Task: estimate the r2SCAN meta-GGA result for ordered In₀.₅Al₀.₅F₂ (space group No. 15) (remark: has imaginary modes; without LO-TO splitting).
Answer: highest zone-center phonon frequency 633 cm⁻¹

Task: estimate the r²SCAN+rVV10 result for PbRbPS₄ (space group No. 62) (remark: has imaginary modes; without LO-TO splitting).
Answer: highest zone-center phonon frequency 570 cm⁻¹

Q: What does r2SCAN meta-GGA give for ordered FeSe₀.₅S₁.₅ (space group No. 6) (remark: without LO-TO splitting)?
A: The highest zone-center phonon frequency is 428 cm⁻¹.

Q: What does r²SCAN+rVV10 give for AuF₂ (space group No. 64) (remark: without LO-TO splitting)?
A: The highest zone-center phonon frequency is 470 cm⁻¹.

Task: estimate the r2SCAN meta-GGA result for AlTb (space group No. 57) (remark: without LO-TO splitting).
Answer: highest zone-center phonon frequency 342 cm⁻¹

Q: What does r2SCAN meta-GGA give for BaCaCr2O8 (space group P-3m1) (remark: has imaginary modes; without LO-TO splitting)?
A: The highest zone-center phonon frequency is 986 cm⁻¹.

Task: estimate the r²SCAN+rVV10 result for BaAg2SiSe2S2 (space group C2) (remark: without LO-TO splitting).
Answer: highest zone-center phonon frequency 505 cm⁻¹

Task: estimate the r²SCAN+rVV10 result for LuK₃Sb₂ (space group No. 72) (remark: without LO-TO splitting).
Answer: highest zone-center phonon frequency 157 cm⁻¹